GGA-PBEsol gives the (100) surface of Ge [P42/mnm] (11.2 Å film, hydrogen-capped) an ionization potential (IP) of 5.04 eV.
HSE12s gives the (010) surface of Ag2SiTe3 [Cmc21] (7.6 Å film) an ionization potential (IP) of 5.72 eV.
DFT-LDA predicts that a (100) film of HgTlCl (about 9 Å thick (on the ordered crystal's own axes)) has an ionization potential (IP) of 5.45 eV.
HISS predicts that an ordered MgSe0.5Te0.5(11-20) slab [P3m1, #156] (t_film = 6.6 Å) has an ionization potential (IP) of 6.62 eV.
r2SCAN+rVV10 predicts that a MnO2(001) slab [Fd-3m, #227] (t_film = 8.0 Å) (remark: not the ground state) has an ionization potential (IP) of 6.33 eV.
HSE predicts that a CaAuSb(11-20) slab [P63mc, #186] (t_film = 9.3 Å) has an ionization potential (IP) of 3.77 eV.
DFT-LDA gives a chalcopyrite Ga0.5Al0.5As(110) slab (t_film = 6.0 Å) an ionization potential (IP) of 5.33 eV.
r²SCAN predicts that the (001) surface of SrGeSe3 [C2/m] (4.7 Å film) has an ionization potential (IP) of 5.72 eV.
r²SCAN predicts that the (010) surface of K4ThO4 [C2/m] (3.7 Å film) has an ionization potential (IP) of 2.52 eV.
optB86b-vdW gives a SrPtPoO6(11-20) slab [P312, #149] (t_film = 10.8 Å) an ionization potential (IP) of 6.05 eV.
HISS predicts that a MgZrO3(10-11) slab [R-3, #148] (t_film = 8.8 Å) has an ionization potential (IP) of 8.04 eV.
r²SCAN gives a RbAuSeS2(010) slab [C2/c, #15] (t_film = 12.4 Å) an ionization potential (IP) of 4.65 eV.
HSE gives the (100) surface of Cs2SnBr4I2 [I4/mmm] (15.9 Å film) an ionization potential (IP) of 7.00 eV.
GGA-PBEsol predicts that a Zn4O3S(100) slab [I-42m, #121] (t_film = 9.6 Å) has an ionization potential (IP) of 4.88 eV.
HSE gives a Ra2GeO4(001) slab [I4/mmm, #139] (t_film = 20.0 Å) an ionization potential (IP) of 3.55 eV.
r²SCAN predicts that a MgInBr3(001) slab [Pnma, #62] (t_film = 22.7 Å) has an ionization potential (IP) of 5.89 eV.